Calculated properties

Calculations on the 102 O atoms in a-InGaZnO (In:Ga:Zn = 4:1:1) (quenched structure 7, no defects) with r²SCAN (remark: such values missed their lab check; a learned potential made the glass) yield an average magnitude of the ¹⁷O quadrupole coupling constant C_Q over all O atoms of 3.58 MHz, a ⟨abs(C_Q)⟩ of ¹⁷O over the 45 sites with 3 metal–O bonds each of 4.75 MHz and a ⟨abs(C_Q)⟩ of ¹⁷O over the 57 sites with 4 metal–O bonds each of 2.65 MHz.
Calculations on the 108 O atoms in a-InGaO (In:Ga = 1:2) (quenched structure 7, no defects) with HSE06 on r2SCAN geometries (remark: such values missed their lab check; a learned potential made the glass) yield an average magnitude of the ¹⁷O quadrupole coupling constant C_Q over all O atoms of 4.71 MHz, a ⟨abs(C_Q)⟩ of ¹⁷O over the 82 sites with 3 metal–O bonds each of 5.19 MHz and a ⟨abs(C_Q)⟩ of ¹⁷O over the 24 sites with 4 metal–O bonds each of 2.95 MHz.
Calculations on the 81 O atoms in amorphous In-Zn oxide (In:Zn = 1:3) (defect-free, quenched sample 5) with HSE06 on r2SCAN geometries (remark: such values missed their lab check; a learned potential made the glass) yield an average magnitude of the ¹⁷O quadrupole coupling constant C_Q over all O atoms of 2.48 MHz, a ⟨abs(C_Q)⟩ of ¹⁷O over the 9 sites with 3 metal–O bonds each of 4.10 MHz, a ⟨abs(C_Q)⟩ of ¹⁷O over the 68 sites with 4 metal–O bonds each of 2.28 MHz and a ⟨abs(C_Q)⟩ of ¹⁷O over the 4 sites with 5 metal–O bonds each of 2.22 MHz.
With r²SCAN, we obtain for a-InGaZnO (In:Ga:Zn = 2:1:3) (no defects) (remark: such values missed their lab check; a learned potential made the glass) a ¹⁷O NMR quadrupolar coupling C_Q (mean absolute value, averaged over 7 melt-quench models) of 3.11 MHz, a mean absolute ¹⁷O quadrupolar coupling constant C_Q (minimum of 7 quenched samples) of 2.90 MHz, a highest per-sample mean magnitude of the ¹⁷O nuclear quadrupole coupling constant C_Q across 7 quenched samples of 3.20 MHz, a 1σ sample-to-sample spread in the mean absolute ¹⁷O quadrupolar coupling constant C_Q across 7 quenched samples of 0.11 MHz, an average absolute ⁶⁷Zn quadrupole coupling constant C_Q over 7 quenched models of 21.2 MHz and a mean size of the quadrupole coupling C_Q of ⁶⁷Zn, lowest of 7 quenched samples of 18.9 MHz.